Simulation summary

crystal & symmetry & case & method & E$_{vac}$ − E$_F$ [eV] \\
\hline
Ta-Ni compound Ta$_2$Ni$_3$ & P4/nmm & (1 0 0) face, 9.4 Å thick layer & BLYP & 3.42 \\
Pd2AuCu2 & C2/m & (001) surface, 8.6 Å film & WC & 4.69 \\